DFT-HSE06 gives the (100) surface of Zr₄NS in I4₁md (7.9 Å film) a density of states within about 0.2 eV of the Fermi energy of 0.594 states/eV per atom.
optB88-vdW gives intermetallic CaIrGa₃ in I4mm a density of states within about 0.2 eV of the Fermi energy of 0.478 states/eV per atom.
DFT-r2SCAN gives the (110) surface of intermetallic VWMoRu in F4̄3m (8.7 Å film) a density of states within about 0.2 eV of the Fermi energy of 0.844 states/eV per atom.
DFT-HSE06 predicts that a (001) film of Au3Ag6In2 (about 10 Å thick (on the ordered crystal's own axes), with Bi for the outermost Ag) (remark: doubtful) has a density of states within about 0.2 eV of the Fermi energy of 0.229 states/eV per atom.
DFT (LDA) gives the (100) surface of Ti3Al in I4/mmm (5.9 Å film) a density of states within about 0.2 eV of the Fermi energy of 1.553 states/eV per atom.
DFT-PBEsol gives the (100) surface of Mn2ZrGe2 in I4/mmm (3.8 Å film) (remark: doubtful: this method may have relaxed the cell to another structure than the given one) a density of states within about 0.2 eV of the Fermi energy of 0.961 states/eV per atom, a spin polarisation in the vicinity of the Fermi level of -32.45 % and a largest local spin magnetic moment μ_spin of 2.612 μB.
DFT-PBEsol gives the (100) surface of intermetallic La₂Ni₂In in P4/mbm (3.8 Å film) (remark: doubtful) a density of states within about 0.2 eV of the Fermi energy of 0.755 states/eV per atom.
DFT-HSE06 predicts that the (100) surface of HfGaAl in P4/nmm (7.7 Å film) has a density of states within about 0.2 eV of the Fermi energy of 0.433 states/eV per atom.
DFT-HSE06 gives the (101̄1) surface of intermetallic CaMg₃ in P6₃/mmc (7.9 Å film) a density of states within about 0.2 eV of the Fermi energy of 0.643 states/eV per atom.
PBEsol+SOC gives the (001) surface of GdScSb in P4/nmm (8.2 Å film) a density of states within about 0.2 eV of the Fermi energy of 1.747 states/eV per atom, a largest local spin magnetic moment μ_spin of 6.689 μB and a maximum on-site orbital magnetic moment (absolute value) of 0.237 μB.
PBEsol+U predicts that ErTl in Pm-3m has a density of states within about 0.2 eV of the Fermi energy of 2.174 states/eV per atom, a mean Fermi speed of 1.754 10⁵ m/s, a spin polarisation in the vicinity of the Fermi level of -68.36 % and a largest local spin magnetic moment μ_spin of 2.999 μB.
r²SCAN+SOC gives the (100) surface of MgZrRh in Pnma (11.1 Å film) a density of states within about 0.2 eV of the Fermi energy of 0.591 states/eV per atom.